First-principles data

Al(acac)(CH3) adsorbed on Al/Cu-terminated θ-CuAl2(101) (acac: acetylacetonate) was studied in r²SCAN+rVV10//rev-vdW-DF2 (remark: the same calculation in rev-vdW-DF2 missed its lab check), where its formation energy relative to Al(s), CH4(g), H2O(g) and H2(g) equals 3.26 eV. The reaction O-H* + Ta(NMe2)5 → O-Ta(NMe2)4* + HNMe2 (first ligand exchange) on hydroxylated (111) surface of bixbyite-type In2O3, bearing 3.4 bridging OH groups per square nanometre (slab model with a 1.78 nm² lateral cell) was studied in transition-state theory on HSE06-D3(BJ)//r²SCAN+rVV10 (remark: r2SCAN+rVV10 missed its lab check on barriers; a barrierless path may exist), where its log10(k/s⁻¹) from the adsorbed state at 100 °C equals 11.1, its log10(k/s⁻¹) from the adsorbed state at 200 °C equals 11.4, its log10(k/s⁻¹) from the adsorbed state at 300 °C equals 11.5 and its log10(k/s⁻¹) from the adsorbed state at 400 °C equals 11.6. the gas-phase dissociative ionization e⁻ + MnCp(CO)(NCMe) → MnCp(NCMe)⁺ (rearranged) + CO + 2 e⁻ (NCMe: acetonitrile) was studied in ωB97M-V//ωB97X-D3(BJ) (remark: not checked against measurements; a ground state's spin is unsure), where its thermochemical threshold E_th(0 K) equals 5.43 eV. Within G0W0@ωB97X-D3(BJ)//ωB97X-D3(BJ), gaseous CoCl2(AsH3) (name: (arsine)dichlorocobalt) (remark: not checked against measurements) is found to have an IE of occupied level 7, numbered from the top with degenerate levels merged of 11.4 eV, an IE of occupied level 8, numbered from the top with degenerate levels merged of 11.5 eV, an IE of occupied level 9, numbered from the top with degenerate levels merged of 11.6 eV, an IE of occupied level 10, numbered from the top with degenerate levels merged of 11.7 eV, an IE of occupied level 11, numbered from the top with degenerate levels merged of 11.9 eV and an IE of occupied level 12, numbered from the top with degenerate levels merged of 12.1 eV. Within rev-vdW-DF2, an ordered monolayer of the thiol C12H23F3S (R-SH → RS* + H*, R = 12,12,12-trifluorododecyl, H* on a surface anion) on clean wurtzite ZnO(10-10) (areal density 2.39 nm⁻², 2-molecule supercell) (remark: this kind of calculation missed its lab check) is found to have a d_SAM (top uncoated-surface atom to top adsorbate atom, excl. H) of 9.9 Å. Within r²SCAN+rVV10, a Ga atom (in C4H10Ga; bonded to 2 C, and to 2 O of the surface) of the adsorbed product of the step O-H* + GaEt3 → O-GaEt2* + C2H6 on hydroxylated β-Ga2O3(010) surface with 5.8 terminal and 5.8 bridging OH groups per nm² (adsorbate coverage of 0.73 per nm²) (remark: the product may have lower forms) is found to have a shortest Ga–C bond length of 1.97 Å, a longest Ga–C bond length of 1.99 Å, a shortest adsorbate–surface Ga–O distance of 1.93 Å, a max. Ga-O bond length (adsorbate-substrate) of 2.00 Å and a height above the topmost non-hydrogen atom of the adsorbate-free surface of 0.1 Å. The band of the Si-O stretch of O bonded to B and Si (mixed with the B-O stretch of OH bonded to B and Hf; one mode per cell) at the reacting site after the step B-O-H* + HfCl4 → B-O-HfCl3* + HCl (earlier: BCl3 binds at O-H and loses Cl as HCl, then H2O replaces the grafted group's Cl with OH, releasing HCl (twice)) on hydroxylated (101) face of α-cristobalite SiO2 with 4.9 OH nm⁻² present as single silanols (computational cell 1.6 nm² in area) was studied in DFT (PBEsol) (remark: the product may have lower forms), where its average bond length for the stretching mode equals 1.627 Å. Within DFT (r2SCAN), an O atom (bonded to 2 Ga and 1 Zn; 2.92 Å from the defect) at interstitial H (charge -1; as H on metal; nearest metals Zn at 1.6 Å, Zn at 1.7 Å, Ga at 2.5 Å, Zn at 2.9 Å and Zn at 2.9 Å) in amorphous Ga-Zn mixed oxide with a molar Ga-to-Zn ratio of 1:2 (remark: not checked against measurements; a learned potential made the glass; usually not the lowest form at this charge; includes a lasting rearrangement of the glass; without the cell's charged background, about 0.2 eV higher per unit of positive charge; with the core hole its sign may differ) is found to have an initial-state contribution to the O 1s binding energy shift from the average over O atoms in the defect-free film of 0.12 eV and an O 1s BE shift (initial state only, same atom, defective minus pristine) of 0.18 eV. Si3H8(ads) → SiH3SiH2SiH2(ads) + H(ads) on NiSi2(111) (Si termination, Ni precoverage 15.6 nm⁻²) (slab area 1.15 × 10⁻¹⁴ cm² per cell) was studied in optB88-vdW//rev-vdW-DF2 (remark: not checked against measurements; an adsorbate has partly split; it may split as it lands; an adsorbed state may be short-lived), where its surface reaction energy ΔE, each adsorbate in its own cell equals -0.44 eV. Within DFT (PBEsol), Ge at the [1-210](10-12) STGB in hcp Ru (tilt axis [1-210], boundary plane (10-12)) (areal solute density 1/0.69 nm⁻²) (remark: only its sign in r2SCAN was checked against measurements) is found to have a ΔW_sep per solute atom (Rice-Wang), as-cleaved solute site, negative for embrittlement of -0.57 eV. Within dielectric-dependent range-separated hybrid r²SCAN, Si adatom defect on a suspended 1T-SnS2 monolayer (remark: a further charge may be stable; a charge is only barely stable) is found to have an equilibrium charge state at midgap of 1 e, a most positive stable charge state of 2 e and a most negative stable charge state of -2 e. Within RPBE, Co substituting for Si at the (101) twin boundary in MnP-type NiSi (one solute atom per 1.01 nm²) (remark: not checked against measurements; the solute relaxes over 1 Å off that site) is found to have an E_seg at the most stable segregation site, relative to a substitutional site in bulk NiSi (negative if bound) of -0.30 eV. The reaction Cu(CO)* + CO(g) → Cu(CO)2* at a top Cu atom (originally bonded to 3 Cl) on CuCl(110) (1.60 nm² cell) was studied in ωB97M-V//r²SCAN+rVV10 (remark: not checked against measurements; a state may be metastable; the whole slab distorted, so it may not be the real surface), where its reaction energy of ligand uptake equals 0.17 eV. Mn substituting for In at the In-core 60° perfect dislocation in indium phosphide (InP) in F-43m, No. 216 (Burgers vector 1/2⟨110⟩, line along ⟨110⟩, glide plane (111), core structure: glide set, with a 5/7 ring and a single period, one defect per 16.7 Å of line) was studied in HSE06 on r²SCAN geometries (remark: not checked against measurements; includes the potential of a charged line, which depends on the cell), where its 0/-1 charge-state transition energy at the dislocation core, referenced to the bulk valence band edge equals 0.29 eV. gas-phase ligand exchange between InH(CH3)2 and SiH4 to form InH2(CH3) and SiH3CH3 was studied in transition-state theory with Eckart tunneling on ωB97M-V//ωB97X-D3(BJ) (remark: not checked against measurements), where its log10 of the high-pressure-limit rate constant (cm³ molecule⁻¹ s⁻¹) at 100 °C equals -31.7, its log10 of the high-pressure-limit rate constant (cm³ molecule⁻¹ s⁻¹) at 200 °C equals -27.8, its log10 of the high-pressure-limit rate constant (cm³ molecule⁻¹ s⁻¹) at 300 °C equals -25.3 and its log10 of the high-pressure-limit rate constant (cm³ molecule⁻¹ s⁻¹) at 400 °C equals -23.5. Within PBEsol ΔSCF on r²SCAN+rVV10 geometries, a surface Zr atom (bonded to 6 O, and to C of the adsorbate; 0.9 Å below the adsorbate-free surface's top heavy atom) beside intact adsorbed ZnEt2 on bare monoclinic-phase ZrO2 (-111) substrate (adsorbate coverage of 0.75 per nm²) (remark: its lab check passed, but had no case like this; less sure for a transition metal in a compound) is found to have an E_B(Zr 3d5/2) − E_B(substrate Zr 3d5/2) of -0.05 eV.